Computed values

Task: estimate the DFT (r2SCAN) result for a (10-10) slab of Zr₆CuAs₂ (space group P-62m, #189) (19.2 Å film).
Answer: work function φ 3.66 eV

Q: What does DFT (r2SCAN) give for a (101) slab of La₂Rh₂Pd (space group P4/mbm, #127) (12.0 Å film)?
A: The work function φ is 2.69 eV.

Task: estimate the DFT (r2SCAN) result for a (10-10) film of Ca₂MgRh₃ (about 10 Å thick (on the ordered crystal's own axes)).
Answer: work function φ 2.95 eV

Q: What does DFT-PBEsol give for a (11-20) slab of Zr₂InN (space group R-3m, #166) (9.8 Å film)?
A: The work function φ is 3.40 eV.

Q: What does hybrid DFT (HSE06) give for a (001) slab of NpB₁₂ (space group Fm-3m, #225) (11.1 Å film)?
A: The work function φ is 5.03 eV.

Task: estimate the DFT (LDA) result for a (110) slab of Zr₂Ti₃Ni₂ (space group C2/m, #12) (14.3 Å film).
Answer: work function φ 3.52 eV

Q: What does DFT-PBEsol give for a (110) film of TiRu (about 9 Å thick)?
A: The work function φ is 4.65 eV.

Q: What does hybrid DFT (HSE06) give for the (010) surface of Sc6Zn5Sn (space group Cmmm) (7.1 Å film)?
A: The work function φ is 3.91 eV.